r2SCAN meta-GGA gives the RuLaSi2(010) surface in P21/m (t_film = 6.1 Å) a surface energy of 1.50 J/m2.
N12-SX predicts that the NaIBr3(100) surface in P-1 (t_film = 11.1 Å) (remark: doubtful: it includes the strain energy of another functional's geometry) has a surface energy of 0.08 J/m2.
HSE06 hybrid DFT gives the (11-20) surface of MgZn3Se3Te in R3m (8.2 Å film) a surface energy of 0.32 J/m2.
DFT (PBEsol) predicts that the PdTi(110) surface in P4/mmm (t_film = 21.7 Å) has a surface energy of 2.14 J/m2.
DFT (PBEsol) predicts that the Al3ZnSc2(10-10) surface in P63/mmc (t_film = 13.8 Å) has a surface energy of 1.49 J/m2.
vdW-DF2 gives the half-Heusler PdMgSb(110) surface (t_film = 11.1 Å) (remark: doubtful: it includes the strain energy of another functional's geometry) a surface energy of 0.66 J/m2.
MACE-MPA-0 (machine-learned potential) gives the IrSc2O6(001) surface in P42/mnm (t_film = 18.7 Å) a surface energy of 1.36 J/m2.
r2SCAN+rVV10 predicts that the (11-20) surface of TiCoAl2 in R-3m (8.3 Å film) (remark: doubtful: it includes the strain energy of another functional's geometry) has a surface energy of 1.70 J/m2.